Computed values

* SnGe$_{4}$ (Imma, #74), +2.4% biaxial strain in the (100) plane: r²SCAN+rVV10 average volume per atom 25.8 Å³ per atom
* ZrCo5 (F-43m): LDA average volume per atom 11.7 Å³ per atom
* Sn$_{2}$TiSe$_{4}$Te$_{2}$ (C2/m, #12), at 1.5 GPa: rVV10 min. optical phonon freq. at Γ (imag. as negative) -71.77 cm⁻¹
* Co$_{3}$ZnAl$_{2}$ (P4/mmm, #123): SCAN (remark: doubtful: it includes the strain energy of another functional's geometry) heat of formation -0.44 eV/atom
* KIrSe$_{2}$ (R3m, #160): rev-vdW-DF2 (remark: without LO-TO splitting) highest optical phonon frequency at Γ 216 cm⁻¹
* InGaB$_{2}$As$_{3}$Sb (Cm, #8): HSE06 average volume per atom 20.1 Å³ per atom
* SrFeRhP2 (I-4m2): SevenNet-0 (machine-learned potential) highest zone-center phonon frequency of the computed cell 362.0 cm⁻¹
* LaMg (Imma, #74): r2SCAN heat of formation -0.10 eV/atom [measured: LaMg (β-brass type, Pm-3m): formation enthalpy -24.3 kJ/mol (292 K)]